{"formula": "ScSbTe3", "sg": "R3m", "xc": "r2SCAN", "mass per unit volume [g/cm³]": 5.67, "formation energy ΔEcp relative to the most competing phases [meV per atom]": 16, "atomization energy per atom [eV atom⁻¹]": 3.45}
{"formula": "Ge2SiN4", "sg": "P21/m", "xc": "r2SCAN", "mass per unit volume [g/cm³]": 4.65, "formation energy ΔEcp relative to the most competing phases [meV per atom]": 9, "atomization energy per atom [eV atom⁻¹]": 5.01}
{"formula": "full-Heusler Fe2TiGe", "xc": "r²SCAN+rVV10", "mass per unit volume [g/cm³]": 8.24, "formation energy ΔEcp relative to the most competing phases [meV per atom]": 77, "atomization energy per atom [eV atom⁻¹]": 5.03}
{"formula": "Sc2Se3 (scandium(III) selenide)", "sg": "Fddd", "xc": "r2SCAN", "mass per unit volume [g/cm³]": 4.47, "formation energy ΔEcp relative to the most competing phases [meV per atom]": -100, "atomization energy per atom [eV atom⁻¹]": 5.10, "lab value": "density = 4.55 g/cm³ (Sc2S3 type, orthorhombic, 298 K), cohesive energy = 4.91 eV per atom (heats of formation)"}